We ran CHGNet 0.3.0 (machine-learned potential) on FeB-type ZrGe (-0.75% biaxial strain in the (001) plane) and found that its energy relative to the unstrained cell is 0.858 meV/atom and its mean in-plane stress, positive in tension is -1.024 GPa.

When Mg₂RuH₆ (Fm3̄m) (-2% uniaxial strain along [111]) is calculated with r2SCAN, the energy relative to the unstrained cell is 1.513 meV/atom and the uniaxial stress, positive in tension is -2.861 GPa.

We ran MACE-MPA-0 (machine-learned potential) on 413 MAX phase Ti₄AlN₃ (+5.4% shear strain between [1-100] and [11-20]) and found that its energy relative to the unstrained cell is 14.22 meV/atom and its shear stress is 7.424 GPa.

We ran PET-MAD-S 1.6 (machine-learned potential) on A15 V₃Au (Pm3̄n) (+1.5% biaxial strain in the (111) plane) and found that its energy relative to the unstrained cell is 3.774 meV/atom and its mean in-plane stress, positive in tension is 2.804 GPa.